Calculated properties

- CdSnPSb [P1], Pb substituting for Sn, 1 in 10: DFT-LDA substitution energy 0.43 eV
- Ba₂LaRuO₆ [R3̄, no. 148], Ge_Ru, 1 in every 4 substituted: HSE (remark: not the ground state; doubtful: it includes the strain energy of another functional's geometry) substitution energy 0.23 eV
- trigonal ScGeSb<sub>3</sub>Te<sub>7</sub> [P3m1], Cl substituting for Te (ClTe) (site 6 of 7), on 1 of 28 sublattice sites: r²SCAN+rVV10 substitution energy -0.39 eV
- Cu3In [P63/mmc], Mg substituting for In, 1 in 6: SG4 substitution energy -0.04 eV
- RbZn4P3 [R-3m], Sb substituting for P (4-fold site), 1 in 12: MS-PBEl (remark: doubtful: it includes the strain energy of another functional's geometry) substitution energy 0.87 eV
- Al6Ge5 [R-3c], Cl substituting for Al, 1 in 24: r²SCAN+rVV10 substitution energy 0.21 eV
- trigonal Ga<sub>3</sub>Al<sub>2</sub>BAs<sub>6</sub> [P3m1], Hg substituting for Al (HgAl) (site 1 of 2), on 1 of 6 sublattice sites: r²SCAN substitution energy 2.29 eV
- BaCuSbSe3 [P-1], Cd substituting for Sb, 1 in 6: PET-OMAD-S (machine-learned potential) substitution energy -0.55 eV
- BaCu2Al3 [P6/mmm], Pd substituting for Cu, 1 in 12: GGA-PBEsol substitution energy -1.18 eV
- MgZr3O [Pm-3m], B substituting for O, 1 in 8: AM05 (remark: doubtful: it includes the strain energy of another functional's geometry) substitution energy 4.02 eV
- tetragonal Y<sub>2</sub>BiO<sub>2</sub> [I4/mmm], Zr substituting for Bi (ZrBi), on 1 of 5 sublattice sites: GGA-PBEsol substitution energy 2.95 eV
- triclinic AgSO<sub>4</sub> [P-1], Br substituting for S (BrS), on 1 of 6 sublattice sites: HSE (remark: doubtful: it includes the strain energy of another functional's geometry) substitution energy 7.68 eV
- monoclinic Hf<sub>2</sub>TiSSe<sub>5</sub> [Cm], P substituting for Se (PSe) (site 5 of 5), on 1 of 15 sublattice sites: HSE06+D3(BJ) (remark: doubtful: it includes the strain energy of another functional's geometry) substitution energy 2.13 eV
- rhombohedral TiMo<sub>4</sub> [R-3m], Sc substituting for Ti (ScTi), on 1 of 7 sublattice sites: rMS-RPBEl (remark: doubtful: it includes the strain energy of another functional's geometry) substitution energy 1.11 eV
- rhombohedral LaAg<sub>8</sub>Te<sub>6</sub> [R-3], Au substituting for Ag (AuAg) (7-fold site), on 1 of 16 sublattice sites: r²SCAN substitution energy 0.14 eV
- triclinic NbW<sub>2</sub>MoS<sub>8</sub> [P1], Cr substituting for W (CrW) (site 1 of 2), on 1 of 6 sublattice sites: PET-OMat-S (machine-learned potential) (remark: doubtful: it includes the strain energy of another functional's geometry) substitution energy 0.72 eV
- Ta4Pt5Ge5 [P1], Sn substituting for Ge (9-fold site), 1 in 10: SevenNet-l3i5+D3(BJ) (machine-learned potential) substitution energy 0.27 eV
- rhombohedral Y<sub>2</sub>VIr<sub>3</sub> [R-3m], Mo substituting for vanadium (Mo<sub>V</sub>), on 1 of 4 sublattice sites: PET-OMAD-S (machine-learned potential) substitution energy 0.53 eV
- triclinic Ag<sub>2</sub>W<sub>2</sub>O<sub>7</sub> [P-1], Mo substituting for W (MoW) (5-fold site), on 1 of 8 sublattice sites: vdW-DF2 (remark: doubtful: it includes the strain energy of another functional's geometry) substitution energy 0.62 eV
- tetragonal BaZrO<sub>3</sub> [I4/mcm], Y substituting for Zr (YZr), on 1 of 8 sublattice sites: r²SCAN+rVV10 substitution energy 3.30 eV
- MgLa3Al2 [P4/mmm], Ga substituting for Al, 1 in 8: OFR2 (remark: doubtful: it includes the strain energy of another functional's geometry) substitution energy -0.38 eV
- tetragonal MgHfZrZn [P4mm], W substituting for Hf (WHf), on 1 of 8 sublattice sites: r²SCAN+SOC (remark: doubtful: it includes the strain energy of another functional's geometry) substitution energy 1.25 eV
- tetragonal SrTiO<sub>3</sub> [I4/mcm], Cd substituting for Ti (CdTi), on 1 of 8 sublattice sites: r²SCAN substitution energy 10.76 eV
- trigonal HfPt<sub>2</sub>SSe<sub>5</sub> [P3m1], Te substituting for Se (TeSe) (site 5 of 5), on 1 of 20 sublattice sites: HSE06+D3(BJ) substitution energy 0.87 eV